When Mn_In at the (10$\bar{1}$0) IDB* inversion domain boundary in InN in No. 186 (charge -1) is calculated with r²SCAN (remark: the charge may not stay on the guest), the manganese Bader net charge at the nearest site to the fault plane is 1.39 e, the nearest-neighbour distance of Mn at the site closest to the fault plane is 2.069 Å, the manganese Bader net charge away from the fault (bulk-like site) is 1.39 e and the Mn nearest-neighbour distance far from the fault plane is 2.082 Å. When the (111) ISF in C in No. 227 (under 2% tensile biaxial strain in the plane, repeated every 47 Å) is calculated with HSE06 on r2SCAN geometries (remark: not checked against measurements), the theoretical band gap of the perfect crystal is 5.177 eV. We ran r²SCAN on N migration by the interstitial mechanism in InGaZnO4 in P2/m (with its cations ordered, path: the lowest for long-range travel along one line, charge -1) (remark: a rival form or path lies close; not checked against measurements) and found that its diffusion barrier at -1.5% volume change under isotropic (hydrostatic) strain is 1.154 eV, its diffusion barrier at +1.5% volume change under isotropic (hydrostatic) strain is 1.157 eV, its migration energy at -2% biaxial strain in the (001) plane is 0.911 eV, its migration energy at +2% biaxial strain in the (001) plane is 1.276 eV, its activation energy for migration with uniaxial stress along [100] giving -1% strain is 1.136 eV and its activation energy for migration with uniaxial stress along [100] giving +1% strain is 1.174 eV. We ran r2SCAN+rVV10 on the reaction 1/2 Cl2(g) → Cl(surface) on Mo(100) surface carrying 15.2 adsorbed chlorine atoms per nm², with no termination before adsorption (0.79 nm² cell) (remark: this method missed its lab check; a rebuilt layer, which a real surface needn't reach; r2SCAN+rVV10's magnetism here may be an artefact) and found that its mean energy change of the reaction on going from zero to this coverage is -2.39 eV and its mean reaction energy between 10.1 nm⁻² and this coverage is -1.06 eV. When the reaction PhSH → SPh* + H* (by S-H scission; PhSH = benzenethiol) on non-crystalline HfO$_2$ with 6.7 surface OH groups per square nanometer (1.19 nm² cell) is calculated with HSE06-D3(BJ)//r2SCAN+rVV10 (remark: not checked against measurements; one patch of a glass that a learned potential made), the ΔE$_{rxn}$ (separated reactants → adsorbed products) is -1.26 eV. We ran r²SCAN on K on an interstitial site at the Frank sessile partial dislocation of interstitial type in Si in No. 227 (Burgers vector 1/3⟨111⟩, line along ⟨110⟩, fault plane (111), core structure: 5/7 ring, with every atom fourfold, one defect per 15.4 Å of line) (remark: this method missed its lab check) and found that its E$_b$ to the dislocation (E$_b$ > 0 attractive), E$_F$ − E$_{VBM}$ = 0.16 eV is 2.87 eV and its E$_b$ to the dislocation (E$_b$ > 0 attractive), E$_F$ − E$_{VBM}$ = 0.42 eV is 3.10 eV. We ran CCSD(T)//ωB97X-D3(BJ) on NH$_2$⁻ formation from GaH(NH$_2$)$_2$ by gas-phase DEA with loss of neutral GaH(NH$_2$) (remark: not checked against measurements) and found that its thermodynamic energy threshold E$_{thr}$ at 0 K is 3.21 eV. We ran scalar-relativistic Hartree-Fock on the Rb–Ta pair (neutral atoms, isolated) (lowest electronic state found, spin-unrestricted) (remark: unlike r2SCAN's) and found that its net number of unpaired electrons at 1.2 Å is 4, its net number of unpaired electrons at 2 Å is 6, its net number of unpaired electrons at 2.2 Å is 6, its net number of unpaired electrons at 2.4 Å is 6 and its net number of unpaired electrons at 2.6 Å is 6. We ran rev-vdW-DF2 on the band of the antisymmetric C-H stretch of CH3 bonded to Si (6 modes per cell) at the reacting site after the step O-H* + SiMe3Cl → O-SiMe3* + HCl on hydroxylated α-Al2O3(0001), with 15.3 bridging OH per nm² (1.4 nm² cell) (remark: such values missed their lab check in r2SCAN+rVV10; the product may have lower forms) and found that its ω$_{harm}$ (intensity-weighted mean) is 2999 cm-1. We ran HSE06 on r2SCAN geometries (VASP) on V_As at the coherent (111) twin interface in BAs in No. 216 (a rotation twin, charge +1, relative to its site in the bulk on the polar fault's lower-energy side) (remark: not checked against measurements; uncertain by about 0.005 eV from the potential step across the fault) and found that its E$_{site}$ at d = 1.1 Å from the fault center (cation-face side, hexagonal layer) is 0.080 eV, its segregation energy E$_{seg}$ (negative if favorable) in locally cubic stacking, 1.7 Å from the fault center on the anion-face side is 0.015 eV and its segregation energy E$_{seg}$ (negative if favorable) in locally cubic stacking, 4.5 Å from the fault center on the anion-face side is 0.005 eV. When the first transition state in the aqueous cleavage of the Si-C bond of Si(OH)3-CH2NH2 (a cluster model of a low-k film, as made or after a plasma) by HF2⁻ (3 further explicit waters, etchant at 1 mol/L, associative path; at this point: Si-F forms) is calculated with ωB97M-V/SMD//B3LYP-D4, the Wiberg bond order between the central Si and the leaving C is 0.72, the IAO charge on the central Si atom is 1.81 e, the IAO atomic charge on the departing C atom is -0.58 e and the Wiberg index of the developing Si···F bond is 0.20. We ran ωB97M-V/SMD//B3LYP-D4 on the aqueous cleavage of the Y-O bond of Y(OH)2(H2O)-OY(OH)2(H2O) (a cluster model of Y2O3) by acid hydrolysis with H3O⁺ (3 further explicit waters, etchant at 1 mol/L, hydrolysis) (remark: this method missed its lab check; the metal has fewer neighbors than in many solids, so may react far more easily than its film; the metal may hold too few waters; ωB97M-V's barriers on metals are below measured ones; forms with a further bridge, which can be much lower, were left out) and found that its gas-phase electronic contribution to the activation free energy at 25 °C is 86.8 kJ/mol, its ΔΔG‡_solv (continuum model, 25 °C) is -46.6 kJ/mol, its contribution of the zero-point energy change to the free energy of activation at 25 °C is 7.5 kJ/mol, its thermal enthalpy contribution to the Gibbs free energy of activation at 25 °C is -6.8 kJ/mol and its entropy correction (-TΔS) to the Gibbs activation energy at 25 °C is 14.0 kJ/mol. When NbBe$_2$ in No. 227 (r2SCAN structure) is calculated with r2SCAN+SOC + Boltzmann transport with a constant mean free path (remark: the same calculation in r2SCAN missed its lab check), the ordinary Hall coefficient for ω$_{cτ}$ ≪ 1 at 295 K (R$_H$ < 0 for electrons) is 3.42 ×10⁻¹⁰ m³/C. When an O dangling bond (backed by one Si) near the interface of amorphous SiO$_2$ on monolayer MoS$_2$ (0.5 Å into the amorphous SiO2 from interface 1) is calculated with HSE06+D3(BJ) (remark: one site in one model), the total spin magnetic moment (q = +1) is 0.00 μB, the nearest-neighbor distance of the O atom, to S, charge state +1 is 1.573 Å and the IAO partial charge on O (charge state +1) is -0.80 e. When HCN adsorbed on Al/Rh-terminated RhAl(110) is calculated with detailed balance with unit sticking on optB88-vdW//rev-vdW-DF2 (remark: the same calculation in rev-vdW-DF2 missed its lab check on binding energies), the log10(k$_{des}$/s⁻¹) at 200 °C is 4.3, the log10(k$_{des}$/s⁻¹) at 300 °C is 6.5 and the log10(k$_{des}$/s⁻¹) at 400 °C is 8.0. When the Frank partial at the edge of a vacancy-type faulted loop in BN in No. 216 (Burgers vector 1/3⟨111⟩, line along ⟨110⟩, fault plane (111), lowest core structure found, dipole array with cores 12 Å apart) is calculated with HSE06 on r2SCAN geometries (remark: this method missed its lab check; the cell has little or no gap, so it may not be converged; bands overlap or are partly filled), the highest occupied level relative to the bulk VBM, over both cores (bulk band gap 5.79 eV) is 1.27 eV and the LUMO energy above the bulk valence-band edge, both cores considered, with a bulk bandgap of 5.79 eV is 1.69 eV. We ran GGA-PBEsol on rs-MgO (16-f.u. supercell, 4 Mg replaced with Be) (one quasi-random cell, (111) film clamped to the lattice of TiN, space group P1) (remark: not checked against measurements; for one orientation of the dopants) and found that its strain energy E$_{strain}$ relative to the zero-stress cell is 1.6 meV per formula unit, its ½(σ$_{11}$ + σ$_{22}$) in the film plane (positive when tensile) is 2.1 GPa and its biaxial epitaxial strain η (negative = compressive, positive = tensile) is 0.69 %. When the splitting of surface-bound CH$_2$NH into surface-bound CH$_2$N and one hydrogen adatom on the molybdenum/silicon-terminated (110) face of tetragonal MoSi$_2$ is calculated with rev-vdW-DF2 (remark: this method missed its lab check), the activation energy (E$_a$) relative to the adsorbed reactant state is 1.46 eV and the saddle-point energy with respect to the gaseous reactant is -0.71 eV. When the gas-phase addition MoOCl4 + H2 → MoH(OH)Cl4 is calculated with transition-state theory with Eckart tunneling on ωB97M-V//ωB97X-D3(BJ) (remark: not checked against measurements; may be far slower at low pressure), the log10 k at 100 °C (high-pressure limit, k in cm³ molecule⁻¹ s⁻¹) is -40.7, the log10 k at 200 °C (high-pressure limit, k in cm³ molecule⁻¹ s⁻¹) is -35.1, the log10 k at 300 °C (high-pressure limit, k in cm³ molecule⁻¹ s⁻¹) is -31.2 and the log10 k at 400 °C (high-pressure limit, k in cm³ molecule⁻¹ s⁻¹) is -28.3. When vacancy-compensated Sm-doped Pca2₁ ZrO$_2$, Sm on 18.8% of cation sites and vacancies on 4.69% of O sites (stress-free, one quasi-random Zr26Sm6O61 cell) is calculated with GGA-PBEsol (remark: the polar phase is strongly distorted; linear only in small fields), the mean static dielectric constant at fixed strain is 31.0, the static dielectric tensor component ε$_{11}$ at fixed strain, with 1 along the long axis a is 24.1, the low-frequency dielectric constant along [010], clamped cell is 29.4 and the static relative permittivity ε$_r$ along the polar c-axis at constant strain is 39.5. When CoCp(CO)2 adsorbed on amorphous Si3N4 with 4.3 NH2 and 4.3 NH per nm² (coverage 0.86 per nm², intact) is calculated with RPBE-D3//r2SCAN+rVV10 (remark: not checked against measurements; one small patch, and a learned potential made the glass; the surface is metastable, as it has a lower form), the electronic adsorption energy ΔE$_{ads}$, exothermic negative is -0.76 eV. We ran r2SCAN+rVV10 on a vacuum-separated Hf$_{0.5}$Zr$_{0.5}$O$_2$ (100) slab containing 8 cation planes and constructed from the tetragonal structure (space group P42/nmc) (indexed on a 3.6 × 3.6 × 5.2 Å cell, Hf and Zr in alternate planes, at -3% biaxial strain, bare) (remark: this method missed its lab check; the film left that phase as it relaxed, and what it became depends on the search) and found that its cation layer 1–2 spacing change vs. bulk (layer 1 on the higher-E$_{vac}$ side) is -11.0 %, its cation layer 2–3 spacing change vs. bulk (layer 1 on the higher-E$_{vac}$ side) is 6.8 %, its cation layer 3–4 spacing change vs. bulk (layer 1 on the higher-E$_{vac}$ side) is 6.3 %, its cation layer 4–5 spacing change vs. bulk (layer 1 on the higher-E$_{vac}$ side) is 3.3 %, its cation layer 5–6 spacing change vs. bulk (layer 1 on the higher-E$_{vac}$ side) is 6.4 % and its cation layer 6–7 spacing change vs. bulk (layer 1 on the higher-E$_{vac}$ side) is 6.4 %. When adsorbed HCOOH on rutile TiO$_2$(110) after chlorination to 2.6 terminal plus 2.6 bridging Cl per nm² (coverage 0.87 per nm², intact) is calculated with rev-vdW-DF2//r2SCAN+rVV10 (remark: not checked against measurements; depends on the slab's thickness), the electronic adsorption energy ΔE$_{ads}$, exothermic negative is -1.28 eV. We ran r²SCAN on an O atom (bonded to 3 In and 1 Zn; 3.16 Å from the defect) at an O vacancy (charge 0; the missing O was bonded to 1 Ga and 2 Zn; nearest metals Ga at 1.6 Å, Zn at 1.6 Å, Zn at 2.8 Å, Zn at 3.0 Å and Zn at 3.3 Å) in a-InGaZnO (In:Ga:Zn = 2:1:1) (remark: not checked against measurements; a learned potential made the glass; with the core hole its sign may differ) and found that its initial-state O 1s core-level shift (CLS) from the mean O binding energy in the defect-free film is -0.19 eV and its initial-state oxygen 1s core-electron binding energy minus that of the same atom without the defect is 0.06 eV. We ran harmonic transition-state theory on rev-vdW-DF2 on Al(CH$_3$CH(CH$_2$)CH$_3$)(acac)* → Al(acac)* + CH$_3$CH(CH$_2$)CH$_3$* on the Al/Co-terminated CoAl(110) surface (acac: acetylacetonate) (remark: this method missed its lab check on barriers; an earlier saddle may be higher) and found that its log10 of the backward rate constant in site⁻¹ s⁻¹ at 300 °C and unit coverages is 8.4. We ran scalar-relativistic r2SCAN on an isolated pair of neutral Mg and Kr atoms (lowest electronic state found) and found that its E(HOMO) at a distance of 0.2 Å is -4.06 eV, its E(HOMO) at a distance of 0.25 Å is -3.14 eV, its E(HOMO) at a distance of 0.3 Å is -4.25 eV, its E(HOMO) at a distance of 0.35 Å is -3.67 eV, its E(HOMO) at a distance of 0.4 Å is -3.23 eV and its E(HOMO) at a distance of 0.45 Å is -2.92 eV. We ran r²SCAN on interstitial H in amorphous In-Zn oxide (In:Zn = 1:3) (charge +1, as a hydroxyl whose O is bonded to Zn at 1.98 Å, Zn at 2.05 Å, Zn at 2.21 Å, with the next O 2.31 Å from H) (remark: a learned potential made the glass; this method's wavenumbers just missed their lab check) and found that its ω(O-H), harmonic stretch is 3690 cm-1, its O–H bond length is 0.969 Å and its net charge on H by Bader partitioning is 0.57 e. We ran r2SCAN+rVV10 on anatase TiO$_2$ co-doped with 1 Al substituting for Ti and 1 interstitial H per 16 formula units (lowest arrangement found, stress-free, space group P1) (remark: not checked against measurements) and found that its mean titanium–ligand distance is 1.943 Å, its d$_{min}$ of Ti bonds is 1.813 Å, its effective coordination number of Ti is 5.9, its maximum Ti displacement from the ideal position is 0.16 Å, its mean aluminum–ligand distance is 1.899 Å and its d$_{min}$ of Al bonds is 1.848 Å. We ran PBEsol on r2SCAN geometries on Ru diffusion by exchange with a vacancy in IrO$_2$ in No. 136 (on Ir's site, paired with a vacancy of Ir) (remark: not checked against measurements) and found that its vacancy–solute binding energy, positive for attraction is 0.03 eV. When Mn_2 cluster supported on a WSe$_2$ monolayer (lowest flat-lying form) is calculated with r2SCAN+rVV10, the minimum Mn–Mn distance within the cluster is 2.66 Å, the shortest distance to a surface Se atom is 2.69 Å, the net Bader charge of the cluster is 0.77 e, the m$_s$ of the cluster (Hirshfeld, net) is 9.6 μB and the adhesion energy relative to the free cluster frozen in its supported geometry (positive = bound) is 1.33 eV. When ZnO (wurtzite), La content 4.17% of cation sites, compensating cation vacancies 2.08% of cation sites (stress-free, one quasi-random Zn45La2O48 cell, single domain) is calculated with r²SCAN (remark: not checked against measurements), the piezoelectric constant e$_{33}$ is 1.40 C m⁻², the piezoelectric constant e$_{31}$ is -0.50 C m⁻², the piezoelectric constant e$_{15}$ is -0.42 C m⁻² and the thin-film piezoelectric stress constant e31,f (clamped) is -1.19 C m⁻². When the gas-phase reaction Zn(C2H5)(hfac) → Zn(C2H5) + hfac (hfac: hexafluoroacetylacetonate) is calculated with RPBE//PBE0-D3(BJ) (remark: not checked against measurements), the 298 K enthalpy of reaction is 360.4 kJ/mol.